First-principles data

ordered AlP₀.₇₅As₀.₂₅ in P4̄m2, substitutional silicon on the aluminum site (Si_Al) (next to 4 P), on 1 of 16 sublattice sites | r²SCAN (remark: doubtful) | net spin moment of the cell 0.481 μB | largest spin moment on one atom 0.067 μB
boron monoselenide, substitutional silicon on the boron site (Si_B) in a sheet, on 1 of 32 sublattice sites | HSE06 (remark: doubtful: it includes the strain energy of another functional's geometry) | substitution energy 2.5 eV
InGa₂BAs₄(112̄0) in R3m, 9.8 Å slab | r²SCAN | mean distance to the nearest neighbour 2.312 Å | distance between the film's outermost nuclei 8.807 Å | shortest distance between two atoms 2.032 Å
Zr₃CoNi₂Al₃ in P6̄2m | r²SCAN | bulk modulus 149 GPa
cesium hexachloroselenate(110) in Fm3̄m, 3.6 Å slab | HSE12s | calculated band gap 3.9 eV
NaGaGeS₄ in I4̄, substitutional silicon on the germanium site (Si_Ge), on 1 of 4 sublattice sites | DD-r2SCANH | calculated widest gap near the Fermi level 4.878 eV | calculated gap between filled and empty levels 4.878 eV
Ca₄Ir₄Ru₃Au in P2/m | LDA | density of states within about 0.4 eV of the Fermi level 1.059 states/eV per atom
ordered SnS₁.₂₅Te₀.₇₅ in Pm | SG4 | density of states within about 0.4 eV of the Fermi level 0.184 states/eV per atom
Cd2ZnSSe2 in P3m1, Hg substituting for Zn, 1 in 4 | r²SCAN | lattice constant a 4.192 Å | lattice constant c 10.29 Å | mean distance from the doped site to its 4 nearest neighbours 2.649 Å | change in volume per atom 2.106 %
LaSi₂TaO₈ in I4̄, substitutional nitrogen on the oxygen site (N_O) (site 2 of 2), on 1 of 32 sublattice sites | vdW-DF2 | net spin moment of the cell 1.004 μB | largest spin moment on one atom 0.451 μB
K₃YCl₆ in R3̄, substitutional iodine on the chlorine site (I_Cl), on 1 of 18 sublattice sites | r²SCAN | substitution energy 1.0 eV
Mg3PtPd in Cmcm | OFR2 (remark: doubtful: it includes the strain energy of another functional's geometry) | formation energy -0.6 eV/atom